{"formula": "solid Si3O3Cl6 (SMILES Cl[Si]1(Cl)O[Si](Cl)(Cl)O[Si](Cl)(Cl)O1)", "case": "P1̄ molecular crystal with 2 formula units in the primitive unit cell", "xc": "PBE0-D4//rev-vdW-DF2", "remark": "the same calculation in rev-vdW-DF2 missed its lab check on differences between like compounds; melting and decomposition are ignored", "vapour pressure at -25 °C expressed as log₁₀(p/Pa)": -2.9, "vapour pressure at 25 °C expressed as log₁₀(p/Pa)": 0.2, "vapour pressure at 75 °C expressed as log₁₀(p/Pa)": 2.4, "equilibrium sublimation temperature at p = 1 Torr [K]": 340}
{"formula": "gaseous VI", "case": "name: vanadium monoiodide", "xc": "CCSD(T)//ωB97X-D3(BJ)", "remark": "not checked against measurements; a ground state's spin is unsure", "EA_ad [eV]": 1.38}
{"formula": "rutile TiO2 with 2 Al for Ti and 1 O vacancy in 12 formula units", "case": "lowest arrangement found, stress-free, space group Pm, the ideal rutile cell's axes a ≤ b", "xc": "PBEsol on r2SCAN+rVV10 geometries", "remark": "this method missed its lab check", "ε_∞ along a": 6.14, "ion-clamped dielectric constant along b": 6.14, "optical dielectric constant along the c axis": 7.40}
{"formula": "reaction Ru(acac)2(CO)2* + O* → Ru(acac)2(CO)* + CO2* on Ru(0001)", "case": "acac: acetylacetonate", "xc": "r2SCAN+rVV10//rev-vdW-DF2", "remark": "the same calculation in rev-vdW-DF2 missed its lab check; only an estimate, as no saddle converged", "E_TS − E_IS, with the reactants adsorbed separately as the initial state [eV]": 1.39}
{"formula": "gaseous Mg(OAc)2", "case": "name: bis(acetato)magnesium", "xc": "B2GP-PLYP-D3(BJ)//ωB97X-D3(BJ)", "remark": "not checked against measurements", "vertical ionisation energy (VIE) [eV]": 10.75, "adiabatic IP (cation undergoes rearrangement) [eV]": 10.00}
{"formula": "reaction CH₃C(O)N* + O* → CH₂C(O)N* + OH* on the Cu(111) surface", "xc": "optB88-vdW//rev-vdW-DF2", "remark": "the same calculation in rev-vdW-DF2 missed its lab check", "E_TS − E_IS, with the reactants adsorbed separately as the initial state [eV]": 1.17}
{"formula": "indium zinc oxide (amorphous, 1 In per 3 Zn)", "case": "hydroxyl's O at an O vacancy holding two H (charge +2)", "xc": "LAK ΔSCF on r2SCAN geometries", "remark": "a learned potential made the glass", "intersite spread in the chemical shift of the O 1s photoelectron binding energy (1σ, 4 sites) [eV]": 0.13}
{"formula": "(0001) surface of β-Si₃N₄ with NH₂ and NH coverages of 6.0 and 6.0 nm⁻²", "case": "Si atom (in C4H11NSi; bonded to 2 H and N, and to N of the surface) of the adsorbed product of the step N-SiH2(NEt2)* + H → N-SiH2(NEtCHMe)* + H2 (earlier: SiH2(NEt2)2 binds at N-H and loses NEt2 as HNEt2), coverage 0.67 × 10¹⁴ cm⁻²", "xc": "r2SCAN ΔSCF on r2SCAN+rVV10 geometries", "remark": "its lab check passed, but had no case like this; the product may have lower forms", "Si 2p3/2 XPS peak position on a binding-energy scale zeroed at the adsorbate-free surface's vacuum level and calibrated with one measured line [eV]": 105.14, "Si 2p3/2 chemical shift referenced to the substrate's own Si 2p3/2 line [eV]": 0.47, "Si 2p3/2 core-level shift excluding final-state screening, relative to the same line of the substrate [eV]": 0.06, "relaxation contribution to the Si 2p3/2 chemical shift with respect to the substrate peak [eV]": 0.41}
{"formula": "amorphous InGaZnO₄ with a low mass density of 5.53 g cm⁻³", "case": "In atom (bonded to 6 O; 3.75 Å from the defect) at an O vacancy holding one H (charge +1; as H on metal; the missing O was bonded to 1 In and 2 Zn; nearest metals Zn at 1.5 Å, Zn at 1.6 Å, In at 2.5 Å, Ga at 2.9 Å and Zn at 3.4 Å)", "xc": "r²SCAN", "remark": "not checked against measurements; a learned potential made the glass; without the cell's charged background, about 0.2 eV higher per unit of positive charge; with the core hole its sign may differ", "initial-state contribution to the In 1s binding energy shift from the average over In atoms in the defect-free film [eV]": 0.38, "initial-state In 1s core-level shift (CLS) from the same atom's binding energy in the pristine structure [eV]": 0.19}
{"formula": "Si(100)-(2×1), with one H on each dimer atom", "case": "C atom (in C11H21O2; bonded to H, O and 2 C) of reacted 2,2,6,6-tetramethyl-3,5-heptanedione (enol) (turned into C11H21O2 (with H from the slab, on Si)), coverage 0.42 per nm²", "xc": "r2SCAN on r2SCAN+rVV10 geometries", "remark": "other products may be lower", "ground-state QTAIM charge of C [e]": 0.43, "QTAIM charge of C in the presence of the core hole, including the hole's charge [e]": -0.59, "change in adsorbate Bader electron population from the ground state to the core-hole state (overestimates electron transfer)": 0.16}
{"formula": "reaction MoCl₂* + H* → MoCl* + HCl* on the Mo(110) surface", "xc": "optB88-vdW//rev-vdW-DF2", "remark": "the same calculation in rev-vdW-DF2 missed its lab check; probably too high; only an estimate, as no saddle converged", "E_TS − E_IS, with the reactants adsorbed separately as the initial state [eV]": 3.07}
{"formula": "GaN", "case": "complex formed by substitutional P on the N site and H at an interstitial site, charge 0, spin 1/2, about Cs symmetry, nucleus: P with 1 H at 1.69 Å and 4 Ga at 2.22 to 2.27 Å, part of the defect, 1.69 Å from the atom with the most spin", "xc": "DD-PBE0 on HSE06 geometries", "remark": "this charge is never the stable one", "local spin population from Voronoi analysis [electrons]": 0.156}